Simulation summary

## Cd2GeAs4(100)/CaF2(111) junction
r2SCAN+rVV10 results
work of separation: 0.297 J/m²
shortest distance across: 3.12 Å
interface dipole: -0.0392 eV

## ThTe(100)/KNdS2(10-14) junction
r2SCAN+rVV10 results
remark: this method failed a lab check: work of separation
work of separation: 1.15 J/m²

## La2O2Se(01-11)/CuGaS2(101) junction
r2SCAN+rVV10 results
work of separation: 0.568 J/m²
shortest distance across: 1.95 Å
interface dipole: -0.750 eV

## Pnma SrCO3(100) on R-3c Ga2O3(0001)
r2SCAN+rVV10 results
work of separation: 1.03 J/m²
shortest distance across: 2.06 Å
interface dipole: -0.128 eV

## Ca2GeO4(101)/Lu2SiO5(10-1) junction
r2SCAN+rVV10 results
work of separation: 1.91 J/m²
shortest distance across: 2.13 Å
interface dipole: -3.01 eV

## TaO2(100)/Ba2HfS4(001) junction
r2SCAN+rVV10 results
remark: this method failed a lab check: work of separation
work of separation: 0.863 J/m²

## P63/mmc AlTi4N3(0001) on R-3c NdAlO3(10-11)
r2SCAN+rVV10 results
remark: this method failed a lab check: work of separation
work of separation: 1.95 J/m²

## ZnAl2O4(110)/BaSnO3(110) junction, lattice match 2
r2SCAN+rVV10 results
work of separation: 2.99 J/m²
shortest distance across: 1.84 Å
interface dipole: 1.13 eV

## Al(110)/BaH2(001) junction, lattice match 3
r2SCAN+rVV10 results
remark: this method failed a lab check: work of separation
work of separation: 0.758 J/m²

## Fm-3m CsF(110) on I-42d CuInS2(101)
r2SCAN+rVV10 results
work of separation: 0.704 J/m²
shortest distance across: 2.05 Å
interface dipole: -2.25 eV

## Pt(100)/Mo3Ga(100) junction, lattice match 3
r2SCAN+rVV10 results
work of separation: 5.52 J/m²
shortest distance across: 2.44 Å
contact potential: 1.67 eV

## TeO2(110)/Bi2Te2Se(0001) junction
r2SCAN+rVV10 results
work of separation: 0.185 J/m²
shortest distance across: 3.24 Å
interface dipole: -0.0124 eV

## Y3TaO7(100)/cubic SrZrO3(110) junction
r2SCAN+rVV10 results
work of separation: 1.64 J/m²
shortest distance across: 2.06 Å
interface dipole: -1.07 eV

## K2PdCl6(110)/RbGeI3(110) junction
r2SCAN+rVV10 results
work of separation: 0.168 J/m²
shortest distance across: 2.51 Å
interface dipole: 0.660 eV

## Ru(10-11)/rhombohedral Ga2O3(01-12) junction
r2SCAN+rVV10 results
remark: this method failed a lab check: work of separation
work of separation: 2.17 J/m²

## BaCu4S3(011)/AlGaAs2(100) [zincblende (110)] junction
r2SCAN+rVV10 results
work of separation: 1.08 J/m²
shortest distance across: 2.25 Å
interface dipole: -0.264 eV